InGa2AlSb4 [P-42m] | PBEsol | Poisson's ratio (Hill): 0.275 | empirical-model Hv: 3.898 GPa | longitudinal sound speed in the polycrystalline material: 3.966 km/s | vt (polycrystal): 2.211 km/s | ΘD (elastic): 235.4 K
HfPt₃ [Pm-3m, No. 221], on the lattice of CrPt3 | r2SCAN | Poisson's ratio (Hill): 0.308 | longitudinal sound speed in the polycrystalline material: 5.248 km/s | vt (polycrystal): 2.766 km/s | ΘD (elastic): 375.1 K